Relaxed structures from a DFT study of these cases:
- MoO2Cl2 adsorbed on a full inhibitor layer of butylphosphonic acid (bound by BuPO3H2 → PC4H10O3* + H*; 3.8 per nm²) on bare C54-TiSi2(001)
- the reaction MoO2Cl2 → MoOCl2* + O* at a full inhibitor layer of butylphosphonic acid (bound by BuPO3H2 → PC4H10O3* + H*; 3.8 per nm²) on bare C54-TiSi2(001)
- MoO2Cl2 adsorbed on a full inhibitor layer of butylphosphonic acid (bound by BuPO3H2 → PC4H10O3* + H*; 3.8 per nm²), less one molecule per cell, on bare C54-TiSi2(001)
- the reaction MoO2Cl2 → MoO2Cl* + Cl* at a full inhibitor layer of butylphosphonic acid (bound by BuPO3H2 → PC4H10O3* + H*; 3.8 per nm²), less one molecule per cell, on bare C54-TiSi2(001)

They can include metastable forms and reference structures, such as a clean host or a free molecule. Learned potentials proposed many of the starting structures, and made any amorphous part.

A slab (C24Cl2H66MoO20P6Si64Ti32, net moment 1.3 μB), relaxed in r2SCAN+rVV10 with the first 48 atoms held:
215
Lattice="12.5473 0 0 -1.763 12.492 0 0 0 30" pbc="T T F"
Si 4.962 0.254 6
Ti 2.242 0.781 6
Si 12.07 1.307 6
Si 9.447 1.816 6
Ti 6.727 2.342 6
Si 4.008 2.869 6
Si 1.384 3.377 6
Ti 11.212 3.904 6
Si 8.493 4.43 6
Si 5.869 4.939 6
Ti 3.15 5.465 6
Si 0.43 5.992 6
Si 10.354 6.5 6
Ti 7.634 7.027 6
Si 4.915 7.553 6
Si 2.292 8.062 6
Ti -0.428 8.588 6
Si 9.4 9.115 6
Si 6.776 9.623 6
Ti 4.057 10.15 6
Si 1.338 10.676 6
Si -1.286 11.184 6
Ti 8.542 11.711 6
Si 5.822 12.238 6
Ti 0 0 8.127
Si 9.828 0.527 8.127
Si 7.204 1.035 8.127
Ti 4.485 1.562 8.127
Si 1.765 2.088 8.127
Si 11.689 2.596 8.127
Ti 8.97 3.123 8.127
Si 6.25 3.65 8.127
Si 3.627 4.158 8.127
Ti 0.907 4.684 8.127
Si 10.735 5.211 8.127
Si 8.112 5.719 8.127
Ti 5.392 6.246 8.127
Si 2.673 6.773 8.127
Si 0.049 7.281 8.127
Ti 9.877 7.808 8.127
Si 7.158 8.334 8.127
Si 4.534 8.842 8.127
Ti 1.815 9.369 8.127
Si -0.905 9.896 8.127
Si 9.019 10.404 8.127
Ti 6.299 10.931 8.127
Si 3.58 11.457 8.127
Si 0.956 11.965 8.127
Si 8.154 2.044 10.225
Si 9.889 4.219 10.242
Ti 3.633 7.781 10.19
Si 0.909 8.26 10.24
Si 5.342 9.892 10.249
Si 3.611 0.494 10.272
Si 0.921 1.037 10.266
Si 5.244 2.722 10.278
Ti 2.673 3.134 10.285
Si -0.023 3.623 10.286
Ti 7.176 4.672 10.334
Si 1.856 5.742 10.257
Ti -0.853 6.23 10.289
Si 8.919 6.794 10.258
Si 6.332 7.28 10.277
Si 10.799 8.84 10.257
Ti 8.068 9.407 10.321
Si 2.753 10.351 10.286
Ti 0.057 10.89 10.262
Si 9.899 11.415 10.273
Si 7.259 11.954 10.301
Ti 10.754 1.533 10.379
Si 4.434 5.228 10.351
Ti 4.499 12.465 10.382
Si 6.685 2.252 12.064
H 3.926 12.035 12.14
Si 3.018 1.634 12.253
Si 10.105 3.104 12.307
Si 2.023 4.461 12.35
Si 8.636 8.035 12.306
Si 2.991 8.963 12.296
Si 0.524 9.429 12.287
Si -0.484 12.282 12.301
Si -0.412 4.75 12.367
Ti 9.565 5.606 12.448
Si 6.567 6.091 12.411
Si 3.956 6.565 12.354
Si 11.202 7.573 12.372
Si 5.554 11.247 12.37
Si 11.363 0.121 12.466
Ti 0.42 2.257 12.544
Ti 5.749 8.621 12.482
Ti 10.482 10.122 12.534
Ti 2.076 11.57 12.472
Ti 1.345 6.99 12.575
Ti 8.718 0.83 12.657
Ti 4.822 3.958 12.72
Si 7.879 10.721 12.66
H 4.208 9.764 13.023
H 4.175 1.929 13.238
Si 7.776 4.119 13.225
H 5.572 12.315 13.547
H 10.717 6.602 13.648
O 2.951 4.176 13.721
O 11.651 1.138 13.998
H 8.822 5.325 14.048
O 7.902 10.348 14.398
O 2.218 11.575 14.44
O 9.219 0.996 14.542
O 6.019 8.668 14.478
O 10.732 9.983 14.495
O 1.31 7.047 14.564
O 7.526 3.645 14.837
O 5.023 3.841 14.885
H 8.571 7.618 14.851
H 4.101 6.209 14.957
Cl 1.787 1.875 15.102
H 1.01 10.578 15.09
P 10.595 1.191 15.199
P 7.19 9.258 15.235
O 5.767 0.657 15.277
H 11.085 3.541 15.283
O 3.218 8.57 15.305
Mo 2.641 4.01 15.633
P 2.371 7.389 15.603
O 8.215 8.109 15.621
O 0.487 9.926 15.623
O 3.427 6.095 15.661
P 3.092 12.01 15.655
P 6.278 3.727 15.777
H 3.632 9.862 15.792
P -1.058 10.141 15.799
O 1.121 4.649 15.938
C 10.667 2.81 15.984
H 6.061 1.567 16.063
H 9.622 3.098 16.145
H 6.798 6.001 16.124
O 3.954 10.788 16.083
O 10.916 0.12 16.202
H 10.314 12.036 16.301
O -1.268 11.514 16.444
H 6.213 10.881 16.535
H -0.98 7.924 16.57
O 6.297 2.508 16.681
H 0.978 12.369 16.694
C 6.419 5.203 16.774
H 9.991 8.638 16.804
C 6.73 9.954 16.799
C 11.057 8.828 16.924
C 2.014 12.451 17.027
H -0.053 2.575 17.111
H 5.402 5.476 17.068
H 3.947 1.021 17.224
H 5.971 9.299 17.238
H 8.738 10.62 17.22
C 11.443 2.81 17.303
C 1.759 7.363 17.277
H 11.605 4.957 17.36
H 1.146 6.471 17.426
H 1.113 8.239 17.359
H 8.294 4.724 17.739
Cl 3.438 3.571 17.789
C 7.877 10.239 17.77
H 11.063 2.011 17.946
C 11.346 4.14 18.042
C 7.282 5.035 18.021
H 3.505 8.333 18.1
H 2.039 10.584 18.121
H 3.548 6.574 18.2
H 7.875 7.084 18.245
H 10.307 4.305 18.348
C 2.894 7.445 18.302
H 8.186 9.314 18.268
C 2.207 11.651 18.315
H 7.15 12.184 18.267
C -1.175 9.128 18.39
H -0.132 9.442 18.516
H 6.865 4.229 18.631
H 10.766 9.978 18.716
H 3.241 11.739 18.666
C 7.352 6.323 18.834
C 7.474 11.286 18.802
H 0.758 4.092 18.965
H 6.335 6.703 18.991
H -0.809 7.093 18.962
H 0.219 12.026 19.031
H 10.061 7.574 19.052
H 9.469 12.027 19.179
C -0.291 4.166 19.263
C 11.08 7.915 19.263
H 6.608 10.928 19.37
C 1.247 12.142 19.393
H 3.16 0.726 19.535
C 2.363 7.506 19.727
C 8.616 11.639 19.743
H -0.416 5.081 19.847
H 1.683 8.36 19.817
H 12.042 3.322 19.925
H 1.763 6.611 19.927
H 9.04 5.708 20.053
C 8.036 6.122 20.179
H 8.953 10.762 20.303
H 8.318 12.4 20.466
H 4.08 8.523 20.57
H 1.247 10.343 20.605
H 4.149 6.763 20.701
H 8.131 7.062 20.727
C 1.423 11.415 20.718
H 7.469 5.426 20.801
C 3.481 7.627 20.752
C 11.232 8.187 20.752
H -0.297 8.492 20.999
H 10.562 8.988 21.074
H 2.438 11.542 21.104
H 10.999 7.299 21.343
H 0.729 11.785 21.474
H 3.09 7.687 21.769

A slab (C24Cl2H66MoO20P6Si64Ti32), relaxed in r2SCAN+rVV10 with the first 48 atoms held:
215
Lattice="12.5473 0 0 -1.763 12.492 0 0 0 30" pbc="T T F"
Si 4.962 0.254 6
Ti 2.242 0.781 6
Si 12.07 1.307 6
Si 9.447 1.816 6
Ti 6.727 2.342 6
Si 4.008 2.869 6
Si 1.384 3.377 6
Ti 11.212 3.904 6
Si 8.493 4.43 6
Si 5.869 4.939 6
Ti 3.15 5.465 6
Si 0.43 5.992 6
Si 10.354 6.5 6
Ti 7.634 7.027 6
Si 4.915 7.553 6
Si 2.292 8.062 6
Ti -0.428 8.588 6
Si 9.4 9.115 6
Si 6.776 9.623 6
Ti 4.057 10.15 6
Si 1.338 10.676 6
Si -1.286 11.184 6
Ti 8.542 11.711 6
Si 5.822 12.238 6
Ti 0 0 8.127
Si 9.828 0.527 8.127
Si 7.204 1.035 8.127
Ti 4.485 1.562 8.127
Si 1.765 2.088 8.127
Si 11.689 2.596 8.127
Ti 8.97 3.123 8.127
Si 6.25 3.65 8.127
Si 3.627 4.158 8.127
Ti 0.907 4.684 8.127
Si 10.735 5.211 8.127
Si 8.112 5.719 8.127
Ti 5.392 6.246 8.127
Si 2.673 6.773 8.127
Si 0.049 7.281 8.127
Ti 9.877 7.808 8.127
Si 7.158 8.334 8.127
Si 4.534 8.842 8.127
Ti 1.815 9.369 8.127
Si -0.905 9.896 8.127
Si 9.019 10.404 8.127
Ti 6.299 10.931 8.127
Si 3.58 11.457 8.127
Si 0.956 11.965 8.127
Si 8.154 2.043 10.226
Si 9.889 4.216 10.243
Ti 3.634 7.783 10.189
Si 0.913 8.257 10.239
Si 5.342 9.895 10.248
Si 3.605 0.498 10.271
Si 0.92 1.037 10.265
Si 5.244 2.72 10.283
Ti 2.672 3.131 10.283
Si -0.021 3.619 10.288
Ti 7.177 4.673 10.332
Si 1.857 5.742 10.262
Ti -0.851 6.229 10.288
Si 8.918 6.792 10.256
Si 6.331 7.281 10.276
Si 10.801 8.836 10.257
Ti 8.067 9.407 10.323
Si 2.751 10.354 10.284
Ti 0.056 10.89 10.262
Si 9.898 11.415 10.271
Si 7.256 11.955 10.303
Ti 10.753 1.531 10.378
Si 4.436 5.225 10.353
Ti 4.494 12.467 10.382
Si 6.693 2.262 12.067
H 3.92 12.04 12.141
Si 3.017 1.636 12.257
Si 10.11 3.102 12.309
Si 8.642 8.035 12.302
Si 2.992 8.972 12.295
Si 0.52 9.426 12.283
Si -0.485 12.284 12.298
Si 2.024 4.454 12.352
Si -0.413 4.75 12.368
Ti 9.568 5.608 12.448
Si 6.57 6.095 12.411
Si 3.955 6.568 12.351
Si 11.206 7.57 12.372
Si 5.552 11.247 12.371
Si 11.36 0.121 12.468
Ti 5.75 8.625 12.479
Ti 10.483 10.12 12.534
Ti 2.071 11.57 12.467
Ti 0.428 2.257 12.557
Ti 1.351 6.996 12.589
Ti 8.715 0.828 12.662
Ti 4.817 3.965 12.73
Si 7.88 10.717 12.665
H 4.216 9.774 13.017
H 4.181 1.894 13.238
Si 7.773 4.135 13.238
H 10.721 6.6 13.648
H 5.566 12.311 13.551
O 2.974 4.164 13.693
O 11.638 1.123 13.994
H 8.833 5.333 14.051
O 7.902 10.341 14.402
O 2.183 11.554 14.429
O 9.208 0.995 14.547
O 6.015 8.669 14.473
O 10.73 9.971 14.489
O 1.348 7.057 14.568
H 8.554 7.599 14.847
O 7.521 3.677 14.852
O 5.019 3.866 14.892
Cl 1.756 1.895 15.036
H 4.107 6.207 14.957
H 1.011 10.566 15.087
O 5.682 0.715 15.209
P 10.589 1.174 15.202
P 7.186 9.251 15.236
H 11.114 3.514 15.298
O 3.231 8.597 15.33
Mo 2.599 4.023 15.628
P 2.402 7.402 15.62
O 8.206 8.096 15.617
O 0.485 9.908 15.615
P 3.064 12.041 15.623
O 3.456 6.116 15.683
P 6.268 3.744 15.788
H 3.654 9.914 15.787
P -1.058 10.116 15.796
C 10.678 2.788 15.993
O 1.105 4.666 15.953
O 3.977 10.849 16.039
H 6.036 1.609 16.051
H 9.636 3.093 16.144
O 10.906 0.092 16.191
H 6.774 6.01 16.185
H 10.318 12.006 16.302
H -0.966 7.895 16.548
H 6.207 10.864 16.547
O -1.274 11.485 16.451
H 0.954 12.428 16.64
O 6.293 2.506 16.672
C 6.402 5.195 16.817
H 9.995 8.594 16.78
C 6.734 9.942 16.804
C 11.06 8.79 16.908
C 1.985 12.462 16.998
H -0.053 2.535 17.135
H 5.384 5.45 17.12
H 3.945 1.021 17.234
H 8.759 10.581 17.183
C 11.442 2.773 17.319
C 1.773 7.363 17.289
H 5.987 9.279 17.252
H 11.605 4.919 17.382
H 1.136 6.485 17.42
H 1.15 8.253 17.381
Cl 3.419 3.532 17.786
H 8.28 4.69 17.768
C 7.897 10.238 17.755
H 11.051 1.973 17.954
H 1.939 10.562 18.04
C 11.344 4.101 18.062
C 7.272 5.003 18.056
H 3.536 8.269 18.148
H 3.533 6.507 18.204
H 7.184 12.203 18.188
H 7.872 7.047 18.306
C 2.902 7.392 18.324
H 8.193 9.323 18.28
C 2.114 11.621 18.268
H 10.304 4.266 18.364
C -1.184 9.076 18.379
H -0.14 9.381 18.517
H 6.851 4.191 18.656
H 10.762 9.929 18.708
H 3.133 11.686 18.665
C 7.53 11.331 18.752
C 7.35 6.278 18.887
H -0.851 7.028 18.926
H 0.102 12.008 18.897
H 0.752 4.036 18.989
H 10.028 7.538 19.028
H 9.533 12.097 19.023
H 6.336 6.658 19.058
C 11.053 7.859 19.239
C -0.296 4.126 19.284
C 1.111 12.105 19.312
H 6.687 10.999 19.368
H 3.031 0.683 19.478
C 8.703 11.732 19.634
C 2.367 7.428 19.749
H -0.412 5.049 19.857
H 1.734 6.551 19.916
H 1.723 8.306 19.868
H 12.024 3.293 19.955
H 9.048 5.643 20.082
C 8.045 6.055 20.223
H 9.065 10.887 20.226
H 10.186 0.034 20.328
H 1.022 10.287 20.492
H 4.122 8.346 20.629
C 1.208 11.355 20.631
H 4.122 6.581 20.695
C 11.215 8.111 20.73
H 7.483 5.349 20.838
H 8.145 6.985 20.787
C 3.488 7.467 20.778
H -0.303 8.376 20.979
H 10.575 8.933 21.06
H 2.201 11.46 21.076
H 10.951 7.227 21.313
H 0.479 11.723 21.355
H 3.099 7.506 21.796

A slab (C24Cl2H66MoO20P6Si64Ti32), relaxed in r2SCAN+rVV10 with the first 48 atoms held:
215
Lattice="12.5473 0 0 -1.763 12.492 0 0 0 30" pbc="T T F"
Si 4.962 0.254 6
Ti 2.242 0.781 6
Si 12.07 1.307 6
Si 9.447 1.816 6
Ti 6.727 2.342 6
Si 4.008 2.869 6
Si 1.384 3.377 6
Ti 11.212 3.904 6
Si 8.493 4.43 6
Si 5.869 4.939 6
Ti 3.15 5.465 6
Si 0.43 5.992 6
Si 10.354 6.5 6
Ti 7.634 7.027 6
Si 4.915 7.553 6
Si 2.292 8.062 6
Ti -0.428 8.588 6
Si 9.4 9.115 6
Si 6.776 9.623 6
Ti 4.057 10.15 6
Si 1.338 10.676 6
Si -1.286 11.184 6
Ti 8.542 11.711 6
Si 5.822 12.238 6
Ti 0 0 8.127
Si 9.828 0.527 8.127
Si 7.204 1.035 8.127
Ti 4.485 1.562 8.127
Si 1.765 2.088 8.127
Si 11.689 2.596 8.127
Ti 8.97 3.123 8.127
Si 6.25 3.65 8.127
Si 3.627 4.158 8.127
Ti 0.907 4.684 8.127
Si 10.735 5.211 8.127
Si 8.112 5.719 8.127
Ti 5.392 6.246 8.127
Si 2.673 6.773 8.127
Si 0.049 7.281 8.127
Ti 9.877 7.808 8.127
Si 7.158 8.334 8.127
Si 4.534 8.842 8.127
Ti 1.815 9.369 8.127
Si -0.905 9.896 8.127
Si 9.019 10.404 8.127
Ti 6.299 10.931 8.127
Si 3.58 11.457 8.127
Si 0.956 11.965 8.127
Si 8.153 2.012 10.216
Si 9.911 4.2 10.219
Si 8.932 6.81 10.221
Si 6.298 7.298 10.227
Ti 3.623 7.794 10.235
Si 5.34 9.915 10.225
Si 3.581 0.524 10.299
Si 0.922 1.047 10.294
Si 5.232 2.705 10.251
Ti 2.681 3.119 10.262
Ti 7.184 4.658 10.339
Si 4.484 5.217 10.252
Si 1.823 5.703 10.3
Ti -0.853 6.234 10.278
Si 0.918 8.268 10.274
Si 10.8 8.828 10.268
Ti 8.062 9.417 10.316
Si 2.727 10.393 10.268
Ti 0.035 10.9 10.302
Si 9.89 11.434 10.294
Si 7.26 11.967 10.301
Ti 10.75 1.532 10.379
Si -0.014 3.6 10.367
Ti 4.489 12.478 10.359
Si 6.634 2.169 12.01
H 3.893 12.11 12.08
Si 3.085 1.733 12.312
Si 9.902 3.014 12.284
Si 2.409 4.495 12.346
Si 6.751 6.185 12.302
Si 4.142 6.447 12.264
Si 8.628 8.019 12.274
Si 2.94 9.088 12.287
Si -0.272 4.913 12.446
Ti 9.517 5.571 12.368
Si 11.228 7.522 12.396
Ti 5.764 8.628 12.402
Si 0.489 9.413 12.367
Si 5.46 11.242 12.354
Si -0.502 12.295 12.364
Si 11.33 0.127 12.524
Ti 1.44 6.95 12.548
Ti 2.111 11.608 12.514
Ti 4.941 4.025 12.592
Ti 10.414 10.069 12.558
Si 7.808 10.778 12.648
Ti 8.629 0.815 12.682
Ti 0.582 2.423 12.665
H 4.263 9.87 12.971
Si 7.833 3.943 13.217
O 10.869 4.126 13.163
H 4.178 2.153 13.329
H 10.613 6.67 13.61
H 5.447 12.257 13.579
H 8.638 5.283 13.911
O 11.517 0.93 14.096
O 6.073 8.553 14.33
Mo 1.22 4.556 14.427
O 7.676 10.505 14.408
O 2.487 11.788 14.359
O 0.882 2.745 14.484
O 2.016 6.673 14.547
O 10.395 9.66 14.54
O 9.073 0.871 14.617
O 5.151 4.255 14.575
O 7.531 3.589 14.834
H 9.106 8.693 15.149
P 7.067 9.314 15.184
P 10.454 1.047 15.252
H 10.316 3.401 15.323
H 4.364 5.612 15.344
O 3.303 8.731 15.27
O 0.181 9.6 15.334
P 6.097 3.432 15.488
O 5.706 2.004 15.578
P 2.93 7.283 15.633
O 8.266 8.377 15.573
Cl -0.518 5.64 15.704
O 4.302 6.548 15.659
H 3.245 1.515 15.843
H 2.846 9.493 15.836
P -1.274 9.978 15.774
H 0.935 10.023 15.874
P 2.528 11.883 15.907
C 10.581 2.627 16.043
H 2.131 0.181 16.129
H 5.948 0.677 16.102
O -1.37 11.409 16.228
H 11.638 2.781 16.276
H 5.277 10.238 16.344
H 9.963 12.003 16.269
O 8.988 12.461 16.302
C 3.101 0.6 16.419
O 3.976 12.204 16.382
Cl 2.511 4.115 16.486
O 2.183 10.523 16.52
H 8.011 5.362 16.709
H 6.533 6.295 16.678
H 11.077 7.845 16.744
C 6.209 9.766 16.668
C 6.231 4.194 17.101
H 5.928 8.792 17.095
C 10.85 8.854 17.101
C 7.043 5.485 17.206
C 2.164 7.309 17.241
H 1.333 8.018 17.171
H 8.905 1.951 17.267
C 9.707 2.697 17.312
H 9.211 3.672 17.323
H 9.776 8.898 17.282
H 7.008 11.652 17.291
H 1.74 6.324 17.435
H 5.204 4.332 17.459
H 6.678 3.418 17.733
C 6.915 10.643 17.693
H 1.308 2.004 17.849
C 3.135 0.881 17.928
H 7.939 10.295 17.872
H 3.832 1.705 18.117
H -0.383 3.872 18.122
H 3.559 8.716 18.123
H 0.037 9.636 18.177
H 4.007 7.024 18.325
C 3.158 7.718 18.332
H 7.786 7.943 18.34
H 1.113 0.344 18.384
H 9.168 6.856 18.412
C -0.943 9.193 18.398
H 3.523 0.013 18.476
C 1.754 1.227 18.476
H 11.094 1.615 18.56
C 10.502 2.537 18.607
C 7.265 5.862 18.668
H 10.533 11.028 18.721
C 8.185 7.06 18.844
H 5.114 10.977 18.808
C 11.402 3.734 18.892
H 10.812 4.656 18.929
H -0.739 8.265 18.941
C 6.15 10.68 19.009
H 6.296 6.056 19.143
H 7.691 4.998 19.194
C 10.824 10.145 19.298
H 9.798 2.41 19.436
H 6.108 9.669 19.434
H 8.549 0.167 19.607
H 9.893 9.654 19.606
C 2.516 7.715 19.715
H 1.668 8.406 19.719
H 11.916 3.626 19.848
C 1.814 1.697 19.922
H 2.107 6.719 19.915
H 8.322 7.308 19.899
H 2.334 2.655 19.995
C 6.784 11.641 20.005
H 0.003 11.062 20.223
H 7.823 11.367 20.208
H 0.816 1.824 20.345
C -0.921 10.562 20.521
H 2.35 0.979 20.55
H 3.878 9.121 20.646
H 4.368 7.434 20.809
C 3.505 8.106 20.804
H 6.246 11.653 20.955
H -0.648 9.694 21.128
H -1.481 11.252 21.156
H 3.047 8.068 21.794

A slab (C24Cl2H66MoO20P6Si64Ti32, net moment 0.5 μB), relaxed in r2SCAN+rVV10 with the first 48 atoms held:
215
Lattice="12.5473 0 0 -1.763 12.492 0 0 0 30" pbc="T T F"
Si 4.962 0.254 6
Ti 2.242 0.781 6
Si 12.07 1.307 6
Si 9.447 1.816 6
Ti 6.727 2.342 6
Si 4.008 2.869 6
Si 1.384 3.377 6
Ti 11.212 3.904 6
Si 8.493 4.43 6
Si 5.869 4.939 6
Ti 3.15 5.465 6
Si 0.43 5.992 6
Si 10.354 6.5 6
Ti 7.634 7.027 6
Si 4.915 7.553 6
Si 2.292 8.062 6
Ti -0.428 8.588 6
Si 9.4 9.115 6
Si 6.776 9.623 6
Ti 4.057 10.15 6
Si 1.338 10.676 6
Si -1.286 11.184 6
Ti 8.542 11.711 6
Si 5.822 12.238 6
Ti 0 0 8.127
Si 9.828 0.527 8.127
Si 7.204 1.035 8.127
Ti 4.485 1.562 8.127
Si 1.765 2.088 8.127
Si 11.689 2.596 8.127
Ti 8.97 3.123 8.127
Si 6.25 3.65 8.127
Si 3.627 4.158 8.127
Ti 0.907 4.684 8.127
Si 10.735 5.211 8.127
Si 8.112 5.719 8.127
Ti 5.392 6.246 8.127
Si 2.673 6.773 8.127
Si 0.049 7.281 8.127
Ti 9.877 7.808 8.127
Si 7.158 8.334 8.127
Si 4.534 8.842 8.127
Ti 1.815 9.369 8.127
Si -0.905 9.896 8.127
Si 9.019 10.404 8.127
Ti 6.299 10.931 8.127
Si 3.58 11.457 8.127
Si 0.956 11.965 8.127
Si 8.155 2.012 10.216
Si 5.231 2.7 10.248
Si 9.908 4.201 10.219
Si 4.485 5.22 10.243
Si 8.93 6.813 10.222
Si 6.295 7.301 10.228
Ti 3.619 7.795 10.238
Si 5.338 9.915 10.225
Si 3.581 0.526 10.301
Si 0.92 1.048 10.293
Ti 2.681 3.124 10.268
Ti 7.183 4.658 10.342
Si 1.819 5.704 10.306
Ti -0.857 6.239 10.274
Si 0.914 8.271 10.274
Si 10.797 8.832 10.268
Ti 8.059 9.417 10.316
Si 2.725 10.394 10.269
Ti 0.033 10.903 10.301
Si 9.889 11.435 10.295
Si 7.258 11.968 10.301
Ti 10.751 1.532 10.378
Si -0.014 3.599 10.36
Ti 4.489 12.478 10.359
Si 6.633 2.162 12.009
H 3.893 12.104 12.079
Si 3.08 1.731 12.314
Si 9.907 3.012 12.283
Si 6.751 6.188 12.301
Si 4.143 6.438 12.262
Si 8.625 8.021 12.275
Si 2.934 9.088 12.289
Si 2.403 4.509 12.357
Si -0.276 4.921 12.424
Ti 9.515 5.569 12.365
Si 11.217 7.525 12.395
Ti 5.761 8.629 12.404
Si 0.483 9.419 12.365
Si 5.459 11.242 12.353
Si -0.505 12.297 12.364
Si 11.325 0.127 12.524
Ti 2.109 11.608 12.514
Ti 4.959 4.03 12.562
Ti 1.427 6.958 12.555
Ti 10.411 10.07 12.56
Si 7.806 10.778 12.647
Ti 8.628 0.815 12.682
Ti 0.571 2.421 12.662
H 4.255 9.866 12.973
Si 7.837 3.935 13.212
O 10.878 4.126 13.159
H 4.166 2.153 13.333
H 10.603 6.667 13.605
H 5.446 12.259 13.577
H 8.638 5.276 13.906
O 11.507 0.927 14.097
O 6.069 8.554 14.331
O 7.672 10.507 14.407
O 2.48 11.792 14.36
O 0.872 2.742 14.483
Mo 1.17 4.563 14.451
O 10.39 9.667 14.543
O 9.064 0.87 14.621
O 5.137 4.257 14.55
O 1.982 6.693 14.556
O 7.517 3.593 14.828
H 9.103 8.698 15.151
P 7.063 9.316 15.184
P 10.446 1.048 15.253
H 10.306 3.404 15.319
H 4.334 5.613 15.333
O 3.295 8.739 15.273
O 0.174 9.607 15.34
P 6.078 3.439 15.473
O 5.688 2.012 15.566
O 4.278 6.549 15.649
P 2.91 7.292 15.634
O 8.263 8.379 15.572
Cl -0.554 5.676 15.712
H 3.239 1.523 15.845
H 2.841 9.501 15.838
P -1.281 9.988 15.777
H 0.928 10.031 15.879
P 2.523 11.891 15.908
C 10.571 2.631 16.04
H 2.126 0.187 16.131
H 5.942 0.685 16.096
O -1.374 11.421 16.227
H 11.627 2.786 16.276
H 5.275 10.244 16.341
H 9.96 12.011 16.273
O 8.982 12.467 16.306
C 3.095 0.607 16.42
O 3.972 12.214 16.379
Cl 2.488 4.121 16.494
O 2.179 10.532 16.524
H 7.989 5.369 16.693
H 6.514 6.307 16.664
C 6.205 9.77 16.667
H 11.059 7.859 16.752
C 6.206 4.206 17.085
H 5.921 8.797 17.094
C 10.839 8.87 17.107
C 7.022 5.494 17.191
C 2.154 7.322 17.246
H 1.322 8.03 17.177
H 8.892 1.956 17.261
C 9.693 2.703 17.308
H 9.198 3.677 17.317
H 9.765 8.92 17.288
H 6.997 11.657 17.294
H 5.178 4.347 17.439
H 1.73 6.337 17.444
H 6.649 3.43 17.719
C 6.91 10.646 17.693
C 3.131 0.886 17.93
H 1.301 2.006 17.852
H 7.935 10.303 17.869
H 3.826 1.71 18.12
H -0.4 3.882 18.123
H 3.553 8.73 18.118
H 0.028 9.652 18.179
H 3.996 7.038 18.332
C 3.15 7.735 18.334
H 7.779 7.947 18.33
H 1.11 0.345 18.387
H 9.154 6.853 18.397
C -0.951 9.207 18.402
H 3.52 0.018 18.476
C 1.75 1.229 18.479
H 11.081 1.622 18.555
C 10.487 2.542 18.603
C 7.246 5.868 18.654
H 10.525 11.041 18.732
C 8.173 7.061 18.831
H 5.11 10.973 18.811
C 11.384 3.74 18.892
H 10.793 4.66 18.932
H -0.745 8.277 18.943
C 6.146 10.675 19.01
H 6.279 6.066 19.13
H 7.668 5.001 19.177
C 10.818 10.156 19.307
H 9.782 2.41 19.431
H 6.105 9.662 19.429
H 8.55 0.158 19.619
H 9.888 9.664 19.616
C 2.504 7.744 19.715
H 1.656 8.436 19.71
H 11.898 3.629 19.849
C 1.809 1.699 19.925
H 2.094 6.75 19.924
H 8.314 7.305 19.886
H 2.327 2.658 19.998
C 6.78 11.63 20.011
H 0 11.071 20.229
H 7.817 11.352 20.216
H 0.81 1.825 20.347
C -0.925 10.571 20.529
H 2.345 0.983 20.553
H 3.866 9.157 20.634
H 4.348 7.471 20.825
C 3.488 8.146 20.804
H 6.24 11.639 20.96
H -0.65 9.702 21.134
H -1.482 11.26 21.165
H 3.024 8.124 21.791
